oxygen vacancy near the interface of silicon (110) with SiO2, 3.4 Å from interface 2 in a-SiO2, coordinated by 2 Si by TASK (remark: one site in one model; shallow levels aren't counted) → charge state of lowest formation energy over the whole Si band gap 0.00 e